Task: estimate the r²SCAN+D3(BJ)-ATM result for S on the F site (3-fold site) in β2-ThNa2F6 (sublattice concentration 1/18).
Answer: calculated largest energy gap near the Fermi level 3.529 eV and calculated HOMO-LUMO gap 1.126 eV

Q: What does M06-2X give for AuCuF5 (space group C2/c)?
A: The calculated largest energy gap near the Fermi level is 7.348 eV, the calculated HOMO-LUMO gap is 7.348 eV and the largest single-site spin moment (m_max) is 0.892 Bohr magnetons.

Task: estimate the HSE06+D3(BJ) result for Se2S (space group C2).
Answer: calculated largest energy gap near the Fermi level 2.053 eV and calculated HOMO-LUMO gap 2.053 eV

Task: estimate the DD-r²SCANH result for N substituting for S (site 2 of 2) in SeS (space group P212121) (1 in 16).
Answer: calculated largest energy gap near the Fermi level 1.671 eV, calculated HOMO-LUMO gap 1.671 eV, total spin magnetic moment of the cell 1 Bohr magnetons and largest single-site spin moment (m_max) 0.376 Bohr magnetons

Q: What does HSE06+D3(BJ) give for Ge substituting for Ga (next to 1 Ga and 3 Se) in In2Ga2Se3Te (space group P1) (1 in 8)?
A: The calculated largest energy gap near the Fermi level is 0.614 eV and the calculated HOMO-LUMO gap is 0.000 eV.

Task: estimate the HISS result for Mg4Al2Ta2SeN7 (space group P1) (far pair).
Answer: calculated largest energy gap near the Fermi level 3.029 eV and calculated HOMO-LUMO gap 1.386 eV

Q: What does r2SCAN give for a neutral Ga monovacancy (site 1 of 6) in ordered GaAs0.25Sb0.75 (space group Cm) (32-atom supercell)?
A: The calculated largest energy gap near the Fermi level is 0.214 eV and the calculated HOMO-LUMO gap is 0.000 eV.
As measured, undoped GaAs0.25Sb0.75 (alloy, F-43m) has a band gap of 0.68 eV (polycrystal, 300 K, optical).

Q: What does PBEsol give for a neutral In-on-Zn antisite in ZnInF5 (space group C2/c) (28-atom cell)?
A: The calculated largest energy gap near the Fermi level is 2.701 eV and the calculated HOMO-LUMO gap is 0.000 eV.

Task: estimate the HSE06 result for Zn on the Cd site in chalcopyrite SnCdAs2 (space group I-42d) (sublattice concentration 1/8).
Answer: calculated largest energy gap near the Fermi level 0.228 eV and calculated HOMO-LUMO gap 0.228 eV
Experimentally, undoped SnCdAs2 (chalcopyrite, I-42d) has a band gap of 0.26 eV.

Q: What does r²SCAN+D3(BJ) give for a neutral Se monovacancy (site 1 of 3) in Ga2In4Te3Se3 (space group P3m1) (36-atom supercell)?
A: The calculated largest energy gap near the Fermi level is 0.373 eV and the calculated HOMO-LUMO gap is 0.373 eV.

Q: What does PBEsol give for a nanosheet of ordered HfS1.5Se0.5?
A: The calculated largest energy gap near the Fermi level is 0.729 eV and the calculated HOMO-LUMO gap is 0.729 eV.

Q: What does HSE06 give for a neutral Cl self-interstitial in MnNaK2Cl6 (space group I4/m) (30-atom supercell) (remark: doubtful: the run may have ended in a false, metastable or unconverged electronic or spin state)?
A: The calculated largest energy gap near the Fermi level is 1.829 eV, the calculated HOMO-LUMO gap is 1.587 eV and the total spin magnetic moment of the cell is 13 Bohr magnetons.

Task: estimate the HSE06 result for Zn4K2SrRb5Ge4 (space group P1) (middle dopant–dopant configuration) (remark: doubtful).
Answer: calculated largest energy gap near the Fermi level 0.458 eV

Q: What does ωB97X give for Ge on the Sn site in kesterite SnZnAg2S4 (sublattice concentration 1/4)?
A: The calculated largest energy gap near the Fermi level is 6.296 eV and the calculated HOMO-LUMO gap is 6.296 eV.

Task: estimate the HISS result for Se on the O site in cubic TiSrO3 (space group Pm-3m) (sublattice concentration 1/24) (remark: doubtful: the cell's symmetry or starting geometry may have kept it from a lower structure).
Answer: calculated largest energy gap near the Fermi level 3.014 eV and calculated HOMO-LUMO gap 3.014 eV
When undoped TiSrO3 (perovskite, Pm-3m) is measured, the band gap is 3.27 eV.

Task: estimate the evGW@r²SCAN result for As on the P site in Co2CaP2 (space group P3_221) (5.56% As doping).
Answer: calculated largest energy gap near the Fermi level 0.750 eV and calculated HOMO-LUMO gap 0.750 eV